C5Hf6O (C2/m, monoclinic) by DFT-r2SCAN → mean atomic volume 12 Å³/atom
Sr3Pd6Sn3As2P (Fmm2) by PET-MAD-S 1.6 (machine-learned potential) → mean atomic volume 21 Å³/atom
titanium tantalum germanide TiTa2Ge6 (C222, orthorhombic) by DFT-PBEsol → mean atomic volume 16 Å³/atom
manganese titanium oxide Mn2Ti3O8 (C2/m, monoclinic) by DFT-PBEsol (remark: not the ground state) → mean atomic volume 11 Å³/atom
Y-Au-Al compound Y3Au2Al (P4/mmm, tetragonal) by DFT-r2SCAN → mean atomic volume 23 Å³/atom
GeNaP (P6_3mc, hexagonal) by DFT-PBEsol → mean atomic volume 21 Å³/atom
Y2CSe (R-3m) by DFT-r2SCAN → mean atomic volume 20 Å³/atom
barium strontium tin fluoride BaSrSn2F12 (R-3m, rhombohedral) by DFT-HSE06 → mean atomic volume 15 Å³/atom
CdHg5S2Se2Te2 (C2, monoclinic) by PET-OMat-S (machine-learned potential) → mean atomic volume 31 Å³/atom
Co-Mg compound CoMg8 (P-62m, hexagonal) by DFT-PBEsol → mean atomic volume 20 Å³/atom
CdHg4S2Se3 (I-4m2) by SevenNet-l3i5+D3(BJ) (machine-learned potential) → mean atomic volume 28 Å³/atom
Ta-Pt compound Ta4Pt (I4/m, tetragonal) by DFT-r2SCAN → mean atomic volume 17 Å³/atom